DFT results

Compound & Space group & System & Theory & Result \\
\hline
paramontroseite vanadium dioxide & Pnma & - & DFT (r2SCAN) & longest center-to-vertex distance in the V coordination polyhedron 2.085 Å \\
CuV2O6 (copper metavanadate) & P-1 & - & hybrid DFT (HSE06) & longest center-to-vertex distance in the V coordination polyhedron 1.974 Å \\
VCrB2 & Amm2 & - & DFT (r2SCAN) & longest center-to-vertex distance in the V coordination polyhedron 2.274 Å \\
NbVB8 & C2/m & at 12 GPa & DFT (r2SCAN) & longest center-to-vertex distance in the V coordination polyhedron 2.285 Å; volumetric strain -4.382 % \\